Simulation summary

formula; symmetry; system; method; result
thallium lanthanum telluride (TlLaTe2); R-3m, rhombohedral; H at an interstitial site (H_i); a hydrogen-like model (on r2SCAN+rVV10's band mass); "acceptor level of interstitial hydrogen above the valence-band maximum 0.01 eV; depth of the defect's deepest level from the nearer band edge 0.01 eV"
barium phosphide (BaP3); C2/m, monoclinic; H at an interstitial site (H_i); r2SCAN+rVV10, against HSE06's band edges; acceptor level of interstitial hydrogen above the valence-band maximum 1.17 eV